| Crystal | Symmetry | System | Functional | Remark | Result |
|---|---|---|---|---|---|
| reaction Rh(acac)3* + H* → Rh(acac)2* + Hacac* on Rh(111) | - | Hacac: acetylacetone (enol), acac: acetylacetonate | optB88-vdW//rev-vdW-DF2 | this method puts whole depositions too far uphill | ΔE of reaction with adsorbates at infinite separation -1.02 eV |
| HfZrO4 | Pc | C on O's site, polar orthorhombic phase, Hf and Zr in alternate (001) planes, charge -2, on the O site with 2 Hf at 2.12 to 2.24 Å and 2 Zr at 2.15 to 2.26 Å | r2SCAN | such values missed their lab check | initial-state O 1s core-level binding energy shift relative to the pristine crystal, averaged over 2 atoms at 2.6 Å from the defect center (lower value of 2 inequivalent site types at that distance) -0.41 eV; initial-state O 1s core-level shift (CLS, binding-energy scale) from pristine bulk for one atom in the shell 2.6 Å from the defect center, higher in value of the shell's 2 site classes -0.34 eV; initial-state O 1s core-level shift ΔE_B with respect to the perfect crystal for the atom at 2.7 Å from the defect centre -0.39 eV; initial-state O 1s core-level shift ΔE_B with respect to the perfect crystal for the atom at 2.8 Å from the defect centre -0.34 eV; mean initial-state O 1s binding energy shift of 2 atoms at 2.9 Å from the defect centre, relative to the pristine crystal -0.40 eV; initial-state O 1s core-level shift ΔE_B with respect to the perfect crystal for the atom at 3.3 Å from the defect centre -0.34 eV |
| monoclinic HfO2 | P21/c | N on O's site next to N on O's site, charge +3, spin 1/2, on the O site with 3 Hf at a mean 2.08 Å and the O site with 3 Hf at a mean 2.08 Å, about C1 symmetry, nucleus: O with 4 Hf at 2.14 to 2.24 Å, 2.6 Å from the atom with the most spin | PBEsol on HSE06 geometries | - | isotropic hyperfine interaction with the oxygen-17 nucleus -2.65 MHz; axial component of the ¹⁷O hyperfine tensor, (A∥ − A_iso)/2 -1.58 MHz; C_Q(¹⁷O) -0.86 MHz; Voronoi spin population of the atom 0.012 electrons |
| AgO | P42/mmc | - | RPBE + Boltzmann transport with electron-phonon scattering | the same calculation in r2SCAN missed its lab check on Hall coefficients for a constant mean free path | weak-field ordinary Hall coefficient at 295 K with the magnetic field along the a axis -2.31 ×10⁻¹⁰ m³/C; ordinary Hall coefficient R_0 in the low-field limit (T = 295 K, H ∥ c, negative for electrons) 1.36 ×10⁻¹⁰ m³/C; ordinary ⟨R_H⟩ (295 K, B → 0, orientation average) -1.08 ×10⁻¹⁰ m³/C; phonon-limited Hall mobility at 295 K from direction-averaged transport coefficients 1.2 cm2/V·s |
| an O vacancy near the interface of HfO2/SiO2 on Si0.5Ge0.5(001) strained to Si | - | 0.1 Å into the amorphous SiO2 from interface 1, the upper (001) face of Si0.5Ge0.5 against SiO2, at a site bonded to 2 Si | HSE06 | one site in one model; this method missed its lab check | isotropic hyperfine coupling constant A_iso of the 29Si nucleus with the most spin density, charge state -1 -388.4 MHz |
| pristine (001) facet of monoclinic-phase WO₃ | - | ordered monolayer of the amine C4H11N (R-NH2 → RNH2*, R = butyl) | r2SCAN+rVV10 on rev-vdW-DF2 geometries | this kind of calculation missed its lab check | optimal packing density in terms of energy per molecule, comparing 1.84 and 3.69 1.84 molecules/nm² |
| beta-gallium oxide | - | interstitial Sn diffusion, path: the lowest for long-range travel along one line, charge +2 | HSE06 | not checked against measurements | migration energy 1.11 eV |
| the gas-phase dissociative ionization e⁻ + BH(AsH3) → BH + AsH3⁺ + 2 e⁻ | - | - | PBE0-D3(BJ)//ωB97X-D3(BJ) | not checked against measurements; a ground state's spin is unsure; a species has a lower, rearranged form; the neutral has a lower form | thermochemical onset at 0 K 10.53 eV |
| CCHCHCHCCC(ads) → CCHCHCHC(ads) + C2(ads) on mixed-terminated (Al/Co) CoAl(110) | - | - | rev-vdW-DF2 | not checked against measurements; the program warned about an electronic state | ΔE of reaction with adsorbates at infinite separation -0.69 eV |
| Hf(NEt2)4 adsorbed on β-Si3N4(0001) with 6.0 NH2 and 6.0 NH per nm² | - | coverage 0.67 × 10¹⁴ cm⁻², molecular state | r2SCAN+rVV10 | - | Q_Bader(adsorbate), net 0.00 e; adsorbate-induced shift of the vacuum level 0.03 eV |
| N on O's site in amorphous Ga-Zn oxide (Ga:Zn = 1:5) | - | at an O site originally bonded to Ga at 1.84 Å, Zn at 1.96 Å, Zn at 2.06 Å, Zn at 2.15 Å | DD-PBE0 | a learned potential made the glass; not checked against measurements, and a related check on crystals missed; a single hole may be bound too weakly; one site in one model | effective Hubbard correlation energy U of the defect 0.09 eV |
| cubic ZrO₂ (111) slab model (space group P-43m, 5 cation layers, no substrate) | - | NH-for-O exchange at a coverage of 2 per 45 Å² on each surface | r2SCAN+rVV10 | not checked against measurements; the film left that phase as it relaxed, and what it became depends on the search; the bare film was held to its symmetry | substitution energy relative to the clean slab, per O replaced by NH, with NH₃ as reactant and H₂O as by-product (negative if exothermic) 0.961 eV |